DFT results

Fe2Co4BeAs (P4/mmm) | r²SCAN | crystallographic density D$_{x}$: 8.25 g/cm^3 | E$_{hull}$ (compound itself excluded from the hull): 47 meV atom⁻¹ | cohesive energy per atom: 4.52 eV/atom | DOS at E$_{F}$: 0.18 per eV per atom
CsCuH$_{2}$ (Immm, no. 71) | r²SCAN | crystallographic density D$_{x}$: 4.26 g/cm^3 | cohesive energy per atom: 2.52 eV/atom
InRhY (Pnma, no. 62) | r²SCAN | crystallographic density D$_{x}$: 8.04 g/cm^3 | cohesive energy per atom: 4.83 eV/atom | DOS at E$_{F}$: 0.50 per eV per atom
Ba$_{3}$I$_{2}$O$_{4}$Si (P$\bar{1}$, no. 2) | GGA-PBE | crystallographic density D$_{x}$: 4.60 g/cm^3 | E$_{hull}$ (compound itself excluded from the hull): 16 meV atom⁻¹ | cohesive energy per atom: 5.18 eV/atom
B$_{6}$ScTaZr (P$\bar{6}$m2, no. 187) | r²SCAN | crystallographic density D$_{x}$: 7.28 g/cm^3 | cohesive energy per atom: 7.07 eV/atom | DOS at E$_{F}$: 0.09 per eV per atom
Mo$_{9}$V (P4/m, no. 83) | r²SCAN | crystallographic density D$_{x}$: 9.86 g/cm^3 | cohesive energy per atom: 5.58 eV/atom | DOS at E$_{F}$: 0.54 per eV per atom
Cu3O4 (I41/amd) | r²SCAN | crystallographic density D$_{x}$: 6.16 g/cm^3 | E$_{hull}$ (compound itself excluded from the hull): 53 meV atom⁻¹ | cohesive energy per atom: 3.91 eV/atom | DOS at E$_{F}$: 0.13 per eV per atom
AlIrS$_{3}$ (R3c, no. 161) | r²SCAN | crystallographic density D$_{x}$: 6.24 g/cm^3 | E$_{hull}$ (compound itself excluded from the hull): 32 meV atom⁻¹ | cohesive energy per atom: 4.76 eV/atom
Sr2CuF6 (Cmce) | GGA-PBE | crystallographic density D$_{x}$: 4.19 g/cm^3 | E$_{hull}$ (compound itself excluded from the hull): 0 meV atom⁻¹ | cohesive energy per atom: 4.66 eV/atom; vs measured: Sr2CuF6 (P-4b2): density = 4.36 g/cm³ (X-ray density, X-ray powder diffraction)
BiBr$_{2}$O$_{2}$Y (P4mm, no. 99) | r2SCAN+rVV10 | crystallographic density D$_{x}$: 6.66 g/cm^3 | E$_{hull}$ (compound itself excluded from the hull): 4 meV atom⁻¹ | cohesive energy per atom: 4.87 eV/atom
MoO$_{8}$W$_{3}$ (P1, no. 1) | r²SCAN | crystallographic density D$_{x}$: 9.70 g/cm^3 | E$_{hull}$ (compound itself excluded from the hull): -7 meV atom⁻¹ | cohesive energy per atom: 6.47 eV/atom | DOS at E$_{F}$: 0.15 per eV per atom
Nd2Cu2Cd (Cmmm) | r²SCAN | crystallographic density D$_{x}$: 7.63 g/cm^3 | E$_{hull}$ (compound itself excluded from the hull): -4 meV atom⁻¹ | DOS at E$_{F}$: 0.80 per eV per atom